First-principles data

At the r2SCAN+U level, barium dititanate [Pnma] shows a formation energy of -3.4 eV/atom.